Calculated properties

DFT (r2SCAN) gives a (111)-oriented surface of PbGe12Si11O48 (#5) a surface energy of 1.20 J/m^2.

DFT (r2SCAN) predicts that Na7EuGa6AlGe5O24(BH4)2 (#1) has a cell volume per atom of 14.1 Å³/atom.

DFT (r2SCAN) predicts that Rb2Lu2Ti3O10 (#61) has a K_0 of 94 GPa.

DFT (r2SCAN) gives the (001) surface of CuMnS2 (C2/m) a vacuum work function of 5.69 eV.

DFT (r2SCAN) gives a (201)-oriented surface of MnRhGe (#62) a surface energy of 1.50 J/m^2.

r2SCAN+rVV10 predicts that Hg2CdTe2Se (Cmc21) has a computed band-gap energy of 0.00 eV.

DFT (r2SCAN) predicts that BaLaY4O8 (#26) has a ρ_calc of 5.95 g/cm³, a decomposition energy ΔE_d (compound minus competing phases) of 67 meV atom⁻¹, a cohesive energy E_c of 6.79 eV per atom and a N(E_F) of 0.11 per eV per atom.

DFT (r2SCAN) predicts that LaMg2Si2 (P4/mmm) has a mean formation energy of a set of vacancies of 1.49 eV.